Calculated properties

Pr2IrAg [No. 11] by DFT (r2SCAN) => formation energy -0.54 eV/atom
La9Pt26B10 [I4/mmm] by DFT (r2SCAN) => formation energy -0.93 eV/atom
MnCo [P4/mmm] by DFT (r2SCAN) => formation energy -0.13 eV/atom
Co6InSnC2 [No. 225] by DFT (r2SCAN) => formation energy 0.11 eV/atom
Hf3SiB4 [No. 187] by DFT (r2SCAN) => formation energy -0.92 eV/atom
Mg2BeAsCl3 [No. 164] by DFT (r2SCAN) => formation energy -1.54 eV/atom
Co2Pt9 [No. 139] by DFT (r2SCAN) => formation energy -0.08 eV/atom
NaMg2AlB4 [No. 194] by DFT (r2SCAN) => formation energy -0.06 eV/atom
RhPtGe2 [Pmn21] by revTPSS => formation energy -0.58 eV/atom
NaO2 [Cmcm] by DFT (r2SCAN) => formation energy -0.87 eV/atom; vs measured: NaO2 (Fm-3m): formation enthalpy = -260 kJ/mol, or -0.8982 eV/atom (298 K)
GeSi11C12 [P3m1] by r2SCAN+rVV10 => formation energy -0.27 eV/atom
InAl4N5 [Cmc21] by DFT (r2SCAN) => formation energy -1.31 eV/atom
Pt3Rh6Se16 [No. 10] by r2SCAN+rVV10 => formation energy -0.45 eV/atom
Ti2Te3S [No. 164] by r2SCAN+rVV10 => formation energy -1.00 eV/atom
TlPa3O8 [No. 194] by r2SCAN+rVV10 => formation energy -3.46 eV/atom
ZnP2I [No. 14] by DFT (r2SCAN) => formation energy -0.35 eV/atom
HfAl2 [I41/amd] by DFT (r2SCAN) => formation energy -0.48 eV/atom
LiCa2Mg2AlN4 [No. 14] by DFT (r2SCAN) => formation energy -1.09 eV/atom
SrAu2F8 [No. 13] by r2SCAN+rVV10 => formation energy -2.08 eV/atom
Zn3Al2Sn3N8 [No. 7] by r2SCAN+rVV10 => formation energy -0.52 eV/atom
Ni2GaSi3 [No. 224] by DFT (r2SCAN) => formation energy -0.37 eV/atom
Sr2AlAsO6 [Fm-3m] by DFT (r2SCAN) => formation energy -2.69 eV/atom
MgMnN2 [No. 122] by DFT (r2SCAN) => formation energy -0.60 eV/atom
LaZn3As3 [No. 194] by DFT (r2SCAN) => formation energy -0.71 eV/atom